Calculations on the reaction SiH2SiH2* → 2 SiH2* on Ni-terminated δ-Ni2Si(100) (axes b < a < c) with RPBE//rev-vdW-DF2 (remark: not checked against measurements) yield a Δ<sub>r</sub>E for separately adsorbed species of 0.16 eV.